DFT results

PBEsol on HSE06 geometries gives Ti at an interstitial site in 4H-SiC (4H structure, spin-1 center with net charge 0 and roughly Cs symmetry) (remark: the ground state is unsure) a spin population summed over all C atoms of 0.57 electrons, a spin population summed over all Si atoms of 0.57 electrons and a spin population summed over all Ti atoms of 0.86 electrons. PBEsol on HSE06 geometries gives a defect pair of O at an interstitial site and C at the Si position in β-Si3N4 in P6_3/m, no. 176 (-1 charge state, S = 1/2, symmetry close to C1) (remark: this charge is never the stable one) a spin population summed over all C atoms of 0.00 electrons, a spin population summed over all N atoms of 0.97 electrons, a spin population summed over all O atoms of 0.00 electrons and a spin population summed over all Si atoms of 0.03 electrons. PBEsol on HSE06 geometries predicts that C on O's site next to interstitial F in alpha-quartz SiO2 in P3221 (charge 0, spin 1/2, about C1 symmetry) has a spin population summed over all C atoms of 0.72 electrons, a spin population summed over all F atoms of 0.12 electrons, a spin population summed over all O atoms of 0.11 electrons and a spin population summed over all Si atoms of 0.05 electrons. PBEsol on HSE06 geometries predicts that a defect pair of C at an interstitial site and C at an interstitial site in diamond cubic Si (q = -1, S = 1/2, approximate Cs symmetry) has a spin population summed over all C atoms of 0.37 electrons and a spin population summed over all Si atoms of 0.63 electrons. DD-PBE0 on HSE06 geometries gives the O–vacancy pair in cubic diamond (C) (charge state 0, S = 1, approximately C_3v symmetry) a spin population summed over all C atoms of 1.99 electrons and a spin population summed over all O atoms of 0.01 electrons. PBEsol on HSE06 geometries predicts that C on La's site in hexagonal La2O3 in P-3m1 (charge +3, spin 1, about C1 symmetry) (remark: a lower, rearranged state exists; not fully relaxed) has a spin population summed over all C atoms of 0.00 electrons, a spin population summed over all La atoms of -0.01 electrons and a spin population summed over all O atoms of 2.01 electrons. DD-PBE0 on HSE06 geometries gives C at the N position in sinoite (Si2N2O) (0 charge state, S = 1/2, symmetry close to C1) a spin population summed over all C atoms of 0.81 electrons, a spin population summed over all N atoms of 0.08 electrons, a spin population summed over all O atoms of 0.06 electrons and a spin population summed over all Si atoms of 0.06 electrons. DD-PBE0 on HSE06 geometries predicts that a defect pair of C at the O position and C at the O position in m-HfO2 (q = +1, S = 1/2, 3-fold and 3-fold coordinated O sites with mean Hf–O distances of 2.08 and 2.08 Å, approximate C1 symmetry) has a spin population summed over all C atoms of 0.53 electrons, a spin population summed over all Hf atoms of 0.29 electrons and a spin population summed over all O atoms of 0.17 electrons.